With harmonic transition-state theory on rev-vdW-DF2, we obtain for the reaction Ru(EtCp)(dmpd)* → Ru(cyclo[C(CHCH3)CHCHCHCH])(dmpd)* + H* on Ru(10-11) (dmpd: 2,4-dimethylpentadienyl) (remark: this method missed its lab check on barriers) a log10 of the forward rate constant in s⁻¹ at 200 °C of 10.4, a log10 of the forward rate constant in s⁻¹ at 300 °C of 10.9, a log10 of the forward rate constant in s⁻¹ at 400 °C of 11.2 and a log₁₀ of the surface reaction probability per collision from the gas phase at 300 °C of 0.0.
Calculations on the reaction Mo(CH2CHCH2)Cp(CO)2* → Mo(cyclo[CCHCHCHCH])(CH2CHCH2)(CO)2* + H* on Mo(110) precovered with 11.4 H per nm² (1.75 nm² cell) with harmonic transition-state theory on rev-vdW-DF2 (remark: this method missed its lab check on clean surfaces' barriers; an adsorbed state may be short-lived; may be too fast, as any rise to the separated fragments isn't counted) yield a log10 of the forward rate constant in s⁻¹ at 200 °C of -4.8, a log10 of the forward rate constant in s⁻¹ at 300 °C of -1.7 and a log10 of the forward rate constant in s⁻¹ at 400 °C of 0.4.